| formula | space group | case | functional | remark | result | experiment |
|---|---|---|---|---|---|---|
| orthorhombic ordered W$_{1.5}$Mo$_{1.5}$Al | Pmm2, no. 25 | - | HSEsol | - | average volume per atom 15 A^3/atom | - |
| rhombohedral AlTiBr$_6$ | R-3, no. 148 | - | r2SCAN-L | - | electronic density of states near the Fermi level (within about 0.4 eV) 0.348 states/eV per atom; spin polarization near E$_F$ 99.79 %; highest spin magnetic moment among all atomic sites 0.892 Bohr magnetons | - |
| triclinic Ga$_6$As$_4$PSb | P1, no. 1 | - | r2SCAN | - | m$_h$* (harmonic average over directions) 0.130 m₀; formation energy referenced to the Cm phases of Ga$_6$P$_5$Sb and Ga$_6$As$_5$Sb 7.985 meV/atom | - |
| orthorhombic magnesium telluride | Cmc2$_1$, no. 36 | - | GW (G0W0 from r2SCAN) | - | theoretical energy gap 4.0 eV | MgTe (phase not stated): band gap = 3.49 eV |
| Bi2AsTe | R-3m | neutral As-on-Bi antisite, 32-atom cell | r2SCAN | doubtful: the cell, or its vacuum, may be too small for this result | electronic density of states near the Fermi level (within about 0.4 eV) 0.373 states/eV per atom | - |
| tetragonal MnCuTlSe$_2$ | I-4m2, no. 119 | neutral antisite Mn on the Cu sublattice ($\mathrm{Mn_{Cu}}$), 25-atom cell, from the pure elements | r2SCAN+rVV10 | not the ground state; doubtful: it includes the strain energy of another functional's geometry | energy of formation 0.1 eV | - |
| tetragonal ordered In$_{0.8}$Al$_{0.2}$N | I-4m2, no. 119 | C dopant on a N site ($\mathrm{C_{N}}$) (site 3 of 3), 1 in 25 | HSE06 | - | theoretical largest spacing between adjacent energy levels near the Fermi level 0.960 eV; theoretical HOMO-LUMO gap 0.960 eV; total magnetic moment per cell 1 Bohr magnetons; highest spin magnetic moment among all atomic sites 0.408 Bohr magnetons | - |
| orthorhombic Sn$_2$SrTe$_3$ | Pmc2$_1$, no. 26 | - | r2SCAN | - | effective mass of electrons 0.19 m₀ | - |